ωB97M-V/C-PCM//B3LYP-D4 predicts that the aqueous cleavage of the Si-N bond of Si(OPO(OH)2)(OH)2-NHSiH3 (a cluster model of nitride in phosphoric acid) by water (helped by NH3) (3 extra explicit H2O, [etchant] = 1 M, associative pathway) (remark: this method missed its lab check; ωB97M-V's Si-N barriers are far below those from measured etch rates) has a ΔG‡(25 °C, largest rise from reactants or any earlier minimum) of 62.8 kJ mol⁻¹ and a log10 of the pseudo-first-order Eyring rate constant per bond in s⁻¹ at 25 °C and 1 mol/L etchant of 1.8. LC-ωPBE-D3(BJ)/SMD//B3LYP-D4 predicts that the aqueous-phase reaction of the HF2⁻ anion with the cyclic silicon nitride cluster Si(NH2)2NH(SiH2NH)3 that breaks the Si–N bond of Si(NH2)2-NH (3 extra explicit H2O, [etchant] = 1 M, associative pathway) (remark: this method missed its lab check; probably overstates the barrier, as another protonated group would leave first; ωB97M-V's Si-N barriers are far below those from measured etch rates) has a ΔG‡(25 °C, largest rise from reactants or any earlier minimum) of 59.5 kJ mol⁻¹ and a log10 of the pseudo-first-order Eyring rate constant per bond in s⁻¹ at 25 °C and 1 mol/L etchant of 2.4. LC-ωPBE-D3(BJ)/SMD//B3LYP-D4 predicts that the aqueous cleavage of the Ge-Si bond of GeH2(OH)-SiH3 (a cluster model of SiGe) by F⁻ with NH4⁺ (3 further explicit waters, etchant at 1 mol/L, its parts already together, an alternative to the lowest path found, direct path with no adduct) (remark: this method missed its lab check; rough, as a constrained structure stands in for a saddle; ωB97M-V's barriers for Ge and SiGe are far above those from measured etch rates) has a ΔG‡(25 °C, largest rise from reactants or any earlier minimum) of 154.9 kJ mol⁻¹. LC-ωPBE-D3(BJ)/SMD//B3LYP-D4 gives wet-etch cleavage of the Hf–O bond of Hf(OH)3–OZr(OH)3 (doped/mixed HfO2 cluster model) by H2O2(aq), O–O preserved (3 additional explicit water molecules, 1 M etchant, alternative to the lowest pathway found, incoming group binds to the metal first) (remark: this method missed its lab check; the metal has fewer neighbors than in many solids, so may react far more easily than its film; the metal may hold too few waters; ωB97M-V's barriers on metals are below measured ones; forms with a further bridge, which can be much lower, were left out) a ΔG‡(25 °C, largest rise from reactants or any earlier minimum) of 60.2 kJ mol⁻¹. PBE0-D3(BJ)/SMD//B3LYP-D4 gives the aqueous cleavage of the Si-Ge bond of SiH2(OH)-GeH3 (a cluster model of SiGe) by HF with H3O⁺ (3 further explicit waters, etchant at 1 mol/L, its parts already together, an alternative to the lowest path found, associative path) (remark: this method missed its lab check; ωB97M-V's barriers for Ge and SiGe are far above those from measured etch rates) a ΔG‡(25 °C, largest rise from reactants or any earlier minimum) of 103.8 kJ mol⁻¹. ωB97M-V/C-PCM//B3LYP-D4 gives Ge–O bond cleavage in Ge(OH)F2-OSiH3, a cluster model of oxidized SiGe, via acidic hydrolysis with H3O⁺ in aqueous solution (3 extra explicit H2O, [etchant] = 1 M, associative pathway) (remark: this method missed its lab check; probably too high, as the hydronium must stay beside the bond) a ΔG‡(25 °C, largest rise from reactants or any earlier minimum) of 65.0 kJ mol⁻¹ and a log10 of the pseudo-first-order Eyring rate constant per bond in s⁻¹ at 25 °C and 1 mol/L etchant of 1.4. r2SCAN-D4/SMD//B3LYP-D4 predicts that the aqueous oxidation of the Si-P bond of SiH2(OH)-PH2 (a cluster model of phosphorus-doped silicon) by H2SO5 (multi-step oxidation pathway, 3 extra explicit waters, 1 mol L⁻¹ pre-associated etchant) (remark: this method missed its lab check; B3LYP-D4 and ωB97M-V disagree, so the saddle may be misplaced) has a ΔG‡(25 °C, largest rise from reactants or any earlier minimum) of 41.7 kJ mol⁻¹ and a per-bond log10 TST rate (rate in s⁻¹) for 1 M preassociated etchant at T = 25 °C of 5.5. ωB97M-V/SMD//B3LYP-D4 predicts that H3O⁺-promoted acid hydrolysis of the Si–N bond at the SiF2-NH unit of the silicon nitride model ring SiF2NH(SiH2NH) in water (extra explicit H2O: 3, etchant: 1 mol/L, pathway: direct, no adduct) (remark: this method missed its lab check; rough, as its top isn't a saddle; ωB97M-V's Si-N barriers are far below those from measured etch rates) has a ΔG‡(25 °C, largest rise from reactants or any earlier minimum) of 40.3 kJ mol⁻¹, a log10 of the pseudo-first-order Eyring rate constant per bond in s⁻¹ at 25 °C and 1 mol/L etchant of 5.7 and a base-10 logarithm of the second-order rate constant per bond in L/(mol·s) from the Eyring equation at 25 °C and infinite dilution of 5.7. ωB97M-V/SMD//B3LYP-D4 predicts that the aqueous cleavage of the Si-O bond of SiH2(SiH3)-OH (a cluster model of silicon) by water (3 further explicit waters, in pure water, an alternative to the lowest path found, direct path with no adduct) (remark: this method missed its lab check) has a ΔG‡(25 °C, largest rise from reactants or any earlier minimum) of 95.9 kJ mol⁻¹. PBE0-D3(BJ)/SMD//B3LYP-D4 gives the aqueous-phase reaction of the HF2⁻ anion with the cyclic silicon nitride cluster SiF2NH(SiH2NH) that breaks the Si–N bond of SiF2-NH (3 extra explicit H2O, [etchant] = 1 M, associative pathway) (remark: this method missed its lab check; rough, as its top isn't a saddle; ωB97M-V's Si-N barriers are far below those from measured etch rates) a ΔG‡(25 °C, largest rise from reactants or any earlier minimum) of 31.6 kJ mol⁻¹ and a log10 of the pseudo-first-order Eyring rate constant per bond in s⁻¹ at 25 °C and 1 mol/L etchant of 7.3. PBE0-D3(BJ)/SMD//B3LYP-D4 gives the oxidation of the Ge–Si bond in Ge(OH)3-SiH3 (a cluster model of SiGe) by aqueous H2O2 in the presence of HF (multi-step oxidation pathway, 3 extra explicit waters, 1 mol L⁻¹ pre-associated etchant) (remark: this method missed its lab check; ωB97M-V's barriers for Ge and SiGe are far above those from measured etch rates) a ΔG‡(25 °C, largest rise from reactants or any earlier minimum) of 68.4 kJ mol⁻¹ and a per-bond log10 TST rate (rate in s⁻¹) for 1 M preassociated etchant at T = 25 °C of 0.8. r2SCAN-D4/SMD//B3LYP-D4 predicts that H3O⁺-mediated Al–N bond hydrolysis in Al(NH2)2(NH3)–NHAl(NH2)2(NH3) (AlN cluster model) in aqueous solution (hydrolysis in 1 M etchant with 3 extra explicit solvent waters) (remark: this method missed its lab check; the metal has fewer neighbors than in many solids, so may react far more easily than its film; the metal may hold too few waters; ωB97M-V's barriers on metals are below measured ones; forms with a further bridge, which can be much lower, were left out) has a ΔG‡(25 °C, largest rise from reactants or any earlier minimum) of 52.6 kJ mol⁻¹ and a log10 of the pseudo-first-order Eyring rate constant per bond in s⁻¹ at 25 °C and 1 mol/L etchant of 3.6. ωB97M-V/SMD//B3LYP-D4 predicts that the aqueous cleavage of the Si-O bond of Si(OH)3-OH by H3PO4 with H3O⁺ (3 further explicit waters, etchant at 1 mol/L, its parts already together, an alternative to the lowest path found, associative path) (remark: this method missed its lab check) has a ΔG‡(25 °C, largest rise from reactants or any earlier minimum) of 65.2 kJ mol⁻¹. PBE0-D3(BJ)/SMD//B3LYP-D4 predicts that the wet-chemical oxidation by aqueous H2SO5 of the Si-Si bond of SiH2-Si on a Si(100)-like edge of a 10-atom Si cage cluster passivated with H (one-step oxidation mechanism, with 3 additional explicit waters, etchant as a preformed complex at 1 M) (remark: this method missed its lab check) has a ΔG‡(25 °C, largest rise from reactants or any earlier minimum) of 125.8 kJ mol⁻¹ and a per-bond log10 TST rate (rate in s⁻¹) for 1 M preassociated etchant at T = 25 °C of -9.2. r2SCAN-D4/SMD//B3LYP-D4 gives acid attack by aqueous H3O⁺ on the silicon nitride model cluster SiF3-NHSi(OH)3 with hydrolysis of its Si–N bond (3 extra explicit H2O, [etchant] = 1 M, associative pathway) (remark: this method missed its lab check; ωB97M-V's Si-N barriers are far below those from measured etch rates) a ΔG‡(25 °C, largest rise from reactants or any earlier minimum) of 49.9 kJ mol⁻¹ and a log10 of the pseudo-first-order Eyring rate constant per bond in s⁻¹ at 25 °C and 1 mol/L etchant of 4.0. PBE0-D3(BJ)/SMD//B3LYP-D4 predicts that the oxidation of Si(OH)3-H at its Si-H bond by HF-containing aqueous H2O2 (multi-step oxidation pathway, 3 extra explicit waters, 1 mol L⁻¹ pre-associated etchant) (remark: this method missed its lab check) has a ΔG‡(25 °C, largest rise from reactants or any earlier minimum) of 96.2 kJ mol⁻¹ and a per-bond log10 TST rate (rate in s⁻¹) for 1 M preassociated etchant at T = 25 °C of -4.1. PBE0-D3(BJ)/SMD//B3LYP-D4 gives the aqueous cleavage of the Si-O bond of SiF3-OSiH3 (a cluster model of SiO2) by H3PO4 (4 further explicit waters, etchant at 1 mol/L, associative path) (remark: this method missed its lab check) a ΔG‡(25 °C, largest rise from reactants or any earlier minimum) of 46.9 kJ mol⁻¹ and a log10 of the pseudo-first-order Eyring rate constant per bond in s⁻¹ at 25 °C and 1 mol/L etchant of 4.6. ωB97M-V/C-PCM//B3LYP-D4 gives the aqueous cleavage of the Si-Si bond of SiF3-Si(SiH3)(GeH3)2 (a cluster model of SiGe) by F⁻ (3 further explicit waters, etchant at 1 mol/L, associative path) (remark: this method missed its lab check) a ΔG‡(25 °C, largest rise from reactants or any earlier minimum) of 49.5 kJ mol⁻¹ and a log10 of the pseudo-first-order Eyring rate constant per bond in s⁻¹ at 25 °C and 1 mol/L etchant of 4.1. LC-ωPBE-D3(BJ)/SMD//B3LYP-D4 predicts that the aqueous cleavage of the Sn-O bond of Sn(OH)3-OGa(OH)2(H2O) (a cluster model of an oxide of In, Ga, Zn or Sn, such as IGZO or ITO) by acid hydrolysis with H3O⁺ (hydrolysis in 1 M etchant with 3 extra explicit solvent waters) (remark: this method missed its lab check; the metal has fewer neighbors than in many solids, so may react far more easily than its film; the metal may hold too few waters; ωB97M-V's barriers on metals are below measured ones; forms with a further bridge, which can be much lower, were left out) has a ΔG‡(25 °C, largest rise from reactants or any earlier minimum) of 50.7 kJ mol⁻¹ and a log10 of the pseudo-first-order Eyring rate constant per bond in s⁻¹ at 25 °C and 1 mol/L etchant of 3.9. r2SCAN-D4/SMD//B3LYP-D4 gives aqueous-phase rupture of the Si–Ge linkage in SiH2(OH)-GeH3, a cluster mimicking SiGe, by HF2⁻ in the presence of NH4⁺ (associative route in 1 M pre-associated etchant with 3 extra explicit solvent waters) (remark: this method missed its lab check; ωB97M-V's barriers for Ge and SiGe are far above those from measured etch rates) a ΔG‡(25 °C, largest rise from reactants or any earlier minimum) of 51.5 kJ mol⁻¹ and a per-bond log10 TST rate (rate in s⁻¹) for 1 M preassociated etchant at T = 25 °C of 3.8. ωB97M-V/SMD//B3LYP-D4 gives the aqueous cleavage of the Si-Si bond of SiH(OH)-Si on an edge of a ten-atom cage cut from silicon and capped with H, as on a (100) face (a cluster model of silicon) by HF with H3O⁺ (3 further explicit waters, etchant at 1 mol/L, its parts already together, a second alternative to the lowest path found, direct path with no adduct) (remark: this method missed its lab check) a ΔG‡(25 °C, largest rise from reactants or any earlier minimum) of 100.1 kJ mol⁻¹. LC-ωPBE-D3(BJ)/SMD//B3LYP-D4 gives water-induced Si–Si bond scission in the Si(SiH3)(OH)2-SiH3 cluster model of silicon in aqueous solution (cluster-continuum, 1 added explicit waters, pure H2O, addition–elimination via an adduct) (remark: this method missed its lab check) a ΔG‡(25 °C, largest rise from reactants or any earlier minimum) of 125.6 kJ mol⁻¹ and a per-bond log10 TST rate (rate in s⁻¹) in water alone at T = 25 °C of -9.2. DLPNO-CCSD(T)/CBS//B3LYP-D4 plus ωB97M-V/SMD solvation predicts that the aqueous cleavage of the Si-O bond of Si(OH)F2-OSiH3 (a cluster model of SiO2) by H3PO4 (no further explicit waters, etchant at 1 mol/L, associative path) (remark: this method missed its lab check) has a ΔG‡(25 °C, largest rise from reactants or any earlier minimum) of 62.8 kJ mol⁻¹ and a log10 of the pseudo-first-order Eyring rate constant per bond in s⁻¹ at 25 °C and 1 mol/L etchant of 1.8. PBE0-D3(BJ)/SMD//B3LYP-D4 gives Si–O bond cleavage in Si(GeH3)3-OH (a cluster model of SiGe) by HF together with H3O⁺ in aqueous solution (associative route in 1 M pre-associated etchant with 3 extra explicit solvent waters) (remark: this method missed its lab check; rough, as its top isn't a saddle) a ΔG‡(25 °C, largest rise from reactants or any earlier minimum) of 51.2 kJ mol⁻¹ and a per-bond log10 TST rate (rate in s⁻¹) for 1 M preassociated etchant at T = 25 °C of 3.8.